Computed values

- clean TiN(100) surface, reaction Mo(CO)6 → Mo(CO)5* + CO* at a full inhibitor layer of butylamine (bound by BuNH2 → C4H10N* + ½ H2; 5.6 per nm²), supercell area 1.78 nm², p_gas = 10 Pa: transition-state theory on r2SCAN+rVV10 (remark: not checked against measurements; from a constrained structure, not a true saddle; its electronic state is in doubt; with estimated vibrations) log10 A (s⁻¹), reaction from the adsorbed state, 250 °C 10.6, log k (base 10, k in s⁻¹) for the surface reaction from the adsorbed state at 250 °C -26.0
- aminated m-HfO2(001) slab carrying bridge-bonded NH2 (3.8 nm⁻²) and bridge-bonded OH (3.8 nm⁻²), reaction Mo(CO)6 → Mo(CO)5* + CO, supercell area 1.06 nm², p_gas = 10 Pa: transition-state theory on r2SCAN+rVV10 (remark: this method missed its lab check on sticking probabilities; the slab has a lower form) log10(net TOF / s⁻¹) at 150 °C, without competing reactions -8.7, log10(net TOF / s⁻¹) at 250 °C, without competing reactions -7.0, log10(net TOF / s⁻¹) at 350 °C, without competing reactions -5.9, log10(net TOF / s⁻¹) at 450 °C, without competing reactions -5.0
- W (110), bare, H2 adsorbed on a full inhibitor layer of 2,2,6,6-tetramethyl-3,5-heptanedione (enol) (bound by Hthd → C11H19O2* + ½ H2; 1.3 per nm²), supercell area 1.48 nm², p_gas = 10 Pa: transition-state theory on rev-vdW-DF2//r2SCAN+rVV10 (remark: r2SCAN+rVV10 missed its lab check on layers' densities and losses) log10 of the equilibrium fractional coverage by the intact molecule at 250 °C, ignoring reactions -7.1
- dimerized Si(100)-(2×1) surface saturated with one H atom per dimer atom, reaction Si-H* + Mo(NtBu)2(NMe2)2 → Si-Mo(NtBu)2(NMe2)* + HNMe2 (Mo(NtBu)2(NMe2)2 = bis(tert-butylimido)bis(dimethylamido)molybdenum), 2.36 nm² supercell: ωB97M-V//r2SCAN+rVV10 (remark: not checked against measurements) energy of the separated products relative to the separated reactants -0.63 eV
- amorphous Al2O3 with 7.2 OH per nm², H2 adsorbed on a full inhibitor layer of 1-octanethiol (bound by OctSH + OH* → C8H17S* + H2O; 4.5 per nm²), 1.11 nm² cell, gas at 10 Pa: transition-state theory on HSE06-D3(BJ)//r2SCAN+rVV10 (remark: r2SCAN+rVV10 missed its lab check on layers' densities and losses; one patch of a glass that a learned potential made; the slab has a lower form) log10 of the equilibrium fractional coverage by the intact molecule at 250 °C, ignoring reactions -9.1
- a-SiO2 with an OH site density of 4.1 sites/nm², reaction [C7H5O2]* + Ru(EtCp)2 → EtCp* + [C7H5O2]Ru(EtCp) (Ru(EtCp)2 = bis(ethylcyclopentadienyl)ruthenium) at a full inhibitor layer of benzoic acid (bound by PhCOOH + OH* → C7H5O2* + H2O; 3.4 per nm²), less one molecule per cell,, 1.45 nm² supercell: HSE06-D3(BJ)//r2SCAN+rVV10 (remark: not checked against measurements; one patch of a glass that a learned potential made; the slab has a lower form) energy of the separated products relative to the separated reactants 3.08 eV
- Ru (0001), bare, reaction Al(iBu)3 → Al(iBu)2* + iBu* (Al(iBu)3 = triisobutylaluminium) at a full inhibitor layer of butanethiol (bound by BuSH → C4H9S* + ½ H2; 5.7 per nm²), supercell area 1.57 nm², p_gas = 10 Pa: transition-state theory on rev-vdW-DF2//r2SCAN+rVV10 (remark: not checked against measurements; a surface atom is drawn up, over an unknown barrier; from a constrained structure, not a true saddle; the top may be a constrained point on the way into the layer; with estimated vibrations) log k (base 10, k in s⁻¹) for the surface reaction from the adsorbed state at 250 °C -56.8
- Cu (111), bare, reaction HfCp2Me2 → HfC11H13* + CH3* (HfCp2Me2 = bis(cyclopentadienyl)dimethylhafnium) at a full inhibitor layer of aniline (bound by aniline → C6H6N* + ½ H2; 5.4 per nm²), supercell area 1.48 nm², p_gas = 10 Pa: transition-state theory on rev-vdW-DF2//r2SCAN+rVV10 (remark: not checked against measurements; a surface atom is drawn up, over an unknown barrier; from a constrained structure, not a true saddle; the top may be a constrained point on the way into the layer; with estimated vibrations) log k (base 10, k in s⁻¹) for the surface reaction from the adsorbed state at 250 °C -28.6
- amorphous MoO3 with 4.1 OH per nm² (a model of molybdenum's native oxide), carrying the product of O-H* + MoO2(acac)2 → O-MoO2(acac)* + Hacac, reaction MoO2(acac)* + H2 → MoHO(OH)(acac)*, 1.46 nm² cell: r2SCAN+rVV10 (remark: not checked against measurements; one patch of a glass that a learned potential made; the precursor's own reaction is doubtful) ΔE‡ relative to the separated reactants 1.74 eV, reaction energy before product desorption, relative to the separated reactants 0.57 eV
- 4H-SiC(0001), with one OH on each top Si atom, tetrakis(tert-butoxo)hafnium adsorbed, 1.80 nm² cell, gas at 10 Pa: transition-state theory on HSE06-D3(BJ)//r2SCAN+rVV10 (remark: not checked against measurements; on the hexagonally stacked one of this polytype's two terraces) log10 of the equilibrium fractional coverage by the intact molecule at 250 °C, ignoring reactions -7.8
- disordered RuO2/Ru(0001) with 3.8 OH nm⁻², a stand-in for ruthenium's native oxide, reaction HfCpCl3 → Hf(C5H5)Cl2* + Cl* (HfCpCl3 = trichloro(cyclopentadienyl)hafnium), supercell area 1.57 nm², p_gas = 10 Pa: transition-state theory on r2SCAN+rVV10 (remark: this method missed its lab check on sticking probabilities; a structure isn't fully relaxed; an unconfirmed saddle; includes a change of the surface's moments; one patch of a glass that a learned potential made; the product can fall back, so it assumes a further step that takes 1 s; with estimated vibrations) log10(net TOF / s⁻¹) at 150 °C, without competing reactions 0.7, log10(net TOF / s⁻¹) at 250 °C, without competing reactions 0.6, log10(net TOF / s⁻¹) at 350 °C, without competing reactions 0.4, log10(net TOF / s⁻¹) at 450 °C, without competing reactions 0.2
- hydroxylated rutile SnO2(110), with 4.7 terminal OH and 4.7 bridging OH per nm², reaction O-H* + HfCl4 → O-HfCl3* + HCl at a full inhibitor layer of (dimethylamino)trimethylsilane (bound by SiMe3(NMe2) + H* → SiC3H9* + C2H7N; 2.3 per nm²), supercell area 1.29 nm², p_gas = 10 Pa: transition-state theory on HSE06-D3(BJ)//r2SCAN+rVV10 (remark: not checked against measurements; from a constrained structure, not a true saddle; sensitive to the slab's thickness; with estimated vibrations) log10(net TOF / s⁻¹) at 150 °C, without competing reactions -15.1, log10(net TOF / s⁻¹) at 250 °C, without competing reactions -12.4, log10(net TOF / s⁻¹) at 350 °C, without competing reactions -10.5
- a-InGaZnO4 with an OH site density of 6.9 sites/nm², reaction O-H* + Hf(OtBu)4 → O-Hf(OtBu)3* + tBuOH (Hf(OtBu)4 = tetrakis(tert-butoxo)hafnium), supercell area 2.33 nm², p_gas = 10 Pa: transition-state theory on r2SCAN+rVV10 (remark: this method missed its lab check on sticking probabilities; includes a rearrangement of the surface; one patch of a glass that a learned potential made; the adsorbed molecule has a nearly broken bond; the slab has a lower form) Arrhenius parameter E_a for the rate constant from the adsorbed state at 250 °C 0.22 eV, log10 A (s⁻¹), reaction from the adsorbed state, 250 °C 11.7, log k (base 10, k in s⁻¹) for the surface reaction from the adsorbed state at 250 °C 9.6
- OH-terminated a-WO3 (4.1 OH/nm²) as a model for tungsten native oxide, reaction O-H* + Ru(chd)(CO)3 → O-Ru(CO)3(chd·H)* (Ru(chd)(CO)3 = tricarbonyl(1,3-cyclohexadiene)ruthenium), 1.46 nm² supercell: optB88-vdW//r2SCAN+rVV10 (remark: not checked against measurements; one patch of a glass that a learned potential made) reaction energy before product desorption, relative to the separated reactants -1.00 eV